Calculated properties

zincblende ZnSe (F-43m, no. 216), defect pair of an Al atom occupying a Zn lattice site and an In atom occupying a Zn lattice site (Al_Zn–In_Zn), charge 0 by r2SCAN (remark: such values missed their lab check, which had only other elements) -> initial-state shift in Se 3d core-electron binding energy (ΔCEBE) from its perfect-crystal value, for a single atom 2.2 Å from the defect center -0.39 eV, initial-state chemical shift of the Se 3d binding energy with respect to the defect-free host, averaged over 2 atoms located 3.1 Å from the center of the defect -0.17 eV, initial-state chemical shift of the Zn 2p binding energy with respect to the defect-free host, averaged over 2 atoms located 3.4 Å from the center of the defect 0.07 eV, initial-state chemical shift of the Se 3d binding energy with respect to the defect-free host, averaged over 2 atoms located 3.4 Å from the center of the defect 0.25 eV, initial-state shift in Se 3d core-electron binding energy (ΔCEBE) from its perfect-crystal value, for a single atom 3.7 Å from the defect center -0.42 eV, initial-state shift in Se 3d core-electron binding energy (ΔCEBE) from its perfect-crystal value, for a single atom 4.0 Å from the defect center 0.07 eV